First-principles data

r2SCAN+rVV10 gives the reaction O-H* + Si(OH)(OtBu)3 → O-Si(OtBu)3* + H2O (Si(OH)(OtBu)3 = tris(tert-butoxy)(hydroxy)silane) on SiOCH, modeled as methylated amorphous SiO₂ with 2.8 Si-CH₃ and 1.4 OH per nm² (1.45 nm² cell) (remark: one patch of a glass that a learned potential made; the slab may have a lower form) a H-O distance at the transition state (a bond that the reaction forms) of 0.99 Å, a Si-O distance at the transition state (a bond that the reaction forms) of 2.50 Å, a O-H distance at the transition state (a bond that the reaction breaks) of 1.99 Å, a Si-O distance at the transition state (a bond that the reaction breaks) of 1.76 Å and a lower bound on the transition state's imaginary frequency of 108 cm-1.